Computed values

Task: estimate the r²SCAN result for sphalerite-structure AlN:(Zn,Ta) with 25 at.% Zn and 12.5 at.% Ta relative to all cations (zero stress, one Al$_{30}$Zn$_{12}$Ta$_6$N$_{48}$ special quasirandom structure (SQS)) (remark: not checked against measurements).
Answer: cell parameter a 4.485 Å

Task: estimate the HSE06 result for wurtzite GaN (stress-free).
Answer: cell parameter a 3.185 Å and lattice parameter c 5.178 Å

Task: estimate the PBEsol result for GaN in the flat-layer P6_3/mmc-type hexagonal structure (planarity imposed), 41.7% of cation sites occupied by Sc (pinned to the wurtzite polymorph's (0001) surface mesh, biaxial in-plane strain of -3%, cation disorder from a single Ga$_{28}$Sc$_{20}$N$_{48}$ SQS) (remark: not checked against measurements).
Answer: cell parameter a 3.232 Å and lattice parameter c 5.175 Å

Q: What does PBEsol give for oxygen-deficient Ga-doped rutile TiO$_2$ (2 Ti-site Ga and 1 O vacancy in 8 f.u.) (coherent (110) epitaxy on RuO$_2$, most stable of the configurations tested, P1, ideal rutile setting with a ≤ b) (remark: not checked against measurements; for one orientation of the dopants)?
A: The lattice parameter along the a axis is 4.496 Å, the lattice constant b is 4.507 Å, the c is 3.094 Å, the volume per f.u. is 31.32 Å3 and the maximum angular distortion of the unit cell from 90° is 2.8 °.

Q: What does LDA give for wurtzite-type Al$_{0.83}$Sc$_{0.17}$N with lanthanum substituted on 2.08% of the cation sites (zero stress, one Al$_{39}$Sc$_8$LaN$_{48}$ special quasirandom structure (SQS)) (remark: not checked against measurements)?
A: The cell parameter a is 3.176 Å and the lattice parameter c is 4.993 Å.

Q: What does LDA give for zinc-blende-type Al$_{0.67}$Sc$_{0.33}$N alloyed with Si, with cation-site fractions of 12.5% Si and 4.17% compensating vacancies (zero stress, one Al$_{24}$Sc$_{16}$Si$_6$N$_{48}$ special quasirandom structure (SQS)) (remark: not checked against measurements)?
A: The cell parameter a is 4.478 Å.

Q: What does r²SCAN give for AlN in the flat-layer P6_3/mmc-type hexagonal structure (planarity imposed), 8.33% of cation sites occupied by Gd (zero stress, one Al$_{44}$Gd$_4$N$_{48}$ special quasirandom structure (SQS)) (remark: not checked against measurements)?
A: The cell parameter a is 3.356 Å and the lattice parameter c is 4.275 Å.

Q: What does PBEsol give for zinc blende GaN with In on 8.33% of the cation sites (stress-free, one quasi-random Ga44In4N48 cell) (remark: not checked against measurements)?
A: The cell parameter a is 4.538 Å.